DFT results

a-InGaZnO (In:Ga:Zn = 2:1:3), O atom (neighbours Ga at 1.87 Å (which has 4 O), Zn at 2.13 Å (4 O), In at 2.20 Å (5 O), In at 2.26 Å (4 O); 2.77 Å from the defect) at an O vacancy (charge +1; the missing O was bonded to 2 In and 1 Zn; nearest metals In at 2.1 Å, In at 2.3 Å, Zn at 2.3 Å, In at 3.0 Å and In at 3.2 Å)
functional: r2SCAN
remark: not checked against measurements; a learned potential made the glass; this form is never the stable one in HSE06
¹⁷O a_iso: -59.1 MHz
principal ¹⁷O hyperfine coupling constant of smallest magnitude: -49.1 MHz
principal ¹⁷O HFCC (middle in magnitude): -49.2 MHz
largest-magnitude ¹⁷O A-tensor principal component: -78.9 MHz

otherwise clean Ge(001)-2×1 at ε∥ = +1.5%, reaction SiH2* → SiH* + H* (decomposition of an adsorbed fragment; the group's H moves to a surface Ge atom that is bonded to its site) bridging neighbouring atoms of two dimers in one row (Ge and Ge), periodic surface cell, 2.64 nm²
functional: r2SCAN+rVV10
remark: a state with two lone dangling bonds may have a lower, spin-polarized form
zero-point vibrational energy (ZPVE) correction to the reaction energy: -0.03 eV

gas-phase dissociative ionization e⁻ + SiCpF3 → SiF3 + Cp⁺ + 2 e⁻
functional: B2GP-PLYP-D3(BJ)//ωB97X-D3(BJ)
remark: not checked against measurements
thermochemical onset at 0 K: 11.67 eV

silicon-I, titanium in an interstitial position, charge +1, spin 3/2, about Td symmetry, nucleus: Ti with 10 Si at 2.47 to 2.77 Å, part of the defect and with the most spin
functional: DD-PBE0 on HSE06 geometries
∫(ρ↑ − ρ↓) dV over the atom's Voronoi cell: 1.404 electrons

gaseous Zr(NMe2)2(OH)2
functional: PBE0-D3(BJ)
total dipole moment: 0.21 D
ε_HOMO: -5.78 eV
calculated H-L gap: 5.42 eV
vibrational zero-point energy: 491.2 kJ mol⁻¹
molar entropy under standard conditions of pressure, 298 K: 525 J/(mol K)
calculated harmonic wavenumber of the strongest IR absorption band: 2967 cm^-1

hydrogen-covered silicon (001) 2×1 surface, reaction H* + H* → H2(g) (recombinative desorption) at neighbouring atoms of two dimers in one row (Si-H and C-H), periodic surface cell, 2.36 nm²
functional: HSE06-D3(BJ)//r2SCAN+rVV10
remark: r2SCAN+rVV10 missed its lab check on barriers
Ea: 3.22 eV
reverse activation energy from the adsorbed products: 0.40 eV

cleavage of the Al–O bond by H3PO4 in water for the Al(OH)F(H2O)-OAl(OH)2(H2O) cluster model of Al2O3, 3 additional explicit water molecules, 1 M etchant, pathway in which the metal first binds the incoming group
functional: PBE0-D3(BJ)/SMD//B3LYP-D4
remark: this method missed its lab check; the change with temperature is unreliable; the metal has fewer neighbors than in many solids, so may react far more easily than its film; the metal may hold too few waters; ωB97M-V's barriers on metals are below measured ones; forms with a further bridge, which can be much lower, were left out
log10 of the Eyring rate constant per bond (s⁻¹) at 80 °C and 1 M etchant: 6.5
log10 of the Eyring rate constant per bond (s⁻¹) at 160 °C and 1 M etchant: 7.8

charge-compensated Y-doped tetragonal HfO2 (P42/nmc) with Y on 12.5% of cation sites and vacancies on 3.12% of O sites, no applied stress, one SQS realization with cell contents Hf28Y4O62
functional: PBEsol
remark: not checked against measurements; the tetragonal cell is distorted, and is tetragonal only on average; the cell is held, and may deform if free
mean optical dielectric constant: 5.02

an O vacancy near the interface of amorphous HfO2 on amorphous InGaZnO4, 0.1 Å into the amorphous InGaZnO4 from interface 2, total charge 0, reaction: the O vacancy + H2 → 2 H on its cations
functional: HISS
remark: one path at one site in one model; not checked against measurements
ΔEFS vs. neutral site + H2(g): 0.24 eV

added aluminum atom in amorphous SiOₓ at x = 1.75, midgap Fermi level
functional: r2SCAN
remark: not checked against measurements; the glass is a bond-switching model
minimum-energy charge state q: 1 e

h-BN-like Al0.75Sc0.25N with 6.25% Ge and 2.08% compensating vacancies on the cation sublattice, constrained to be planar, no applied stress, one SQS realization with cell contents Al32Sc12Ge3N48
functional: r2SCAN+rVV10
remark: not checked against measurements
relative energy with respect to the wurtzite phase: 137.2 meV per formula unit

F adatom defect in free-standing monolayer WS2 (2H phase)
functional: HSE06
stable charge state at midgap Fermi level: 0.00 e
q_max (stable charge states): 1 e
q_min (stable charge states): -1 e

amorphous InGaZnO4, O atom (bonded to 2 Ga and 1 Zn; 3.05 Å from the defect) at an O vacancy (charge 0; the missing O was bonded to 2 In and 2 Zn; nearest metals In at 1.7 Å, Zn at 1.8 Å, In at 2.4 Å, Ga at 3.0 Å and Zn at 3.5 Å)
functional: LAK on r2SCAN geometries
remark: such values missed their lab check; a learned potential made the glass; includes a lasting rearrangement of the glass
C_Q (e²qQ/h) of ¹⁷O: 4.01 MHz

gas-phase dissociative electron attachment e⁻ + SiMe2Br → SiMe2⁻ + Br
functional: B2GP-PLYP-D3(BJ)//ωB97X-D3(BJ)
remark: not checked against measurements
thermochemical onset at 0 K: 2.73 eV

rock-salt magnesium oxide, carbon-for-magnesium substitution, net charge -2, 2 unpaired e⁻, C relaxes off-site to a V-C_i-like complex, 1E20 defects/cc, no scattering by free electrons or holes
functional: r2SCAN + T-matrix and Boltzmann transport
remark: this method missed its lab check on dopants that give free carriers; the defect's scattering is probably a little low; leaves out scattering by the defect's spin or reorientation
phonon thermal conductivity at 200 K: 42.1 W m⁻¹ K⁻¹
phonon thermal conductivity at 400 K: 25.9 W m⁻¹ K⁻¹
phonon thermal conductivity at 600 K: 18.3 W m⁻¹ K⁻¹

gas-phase dissociation [(MgBr2)2]⁻ (rearranged) → MgBr2⁻ + MgBr2
functional: ωB97M-V//ωB97X-D3(BJ)
remark: not checked against measurements
E_diss at 0 K: 2.27 eV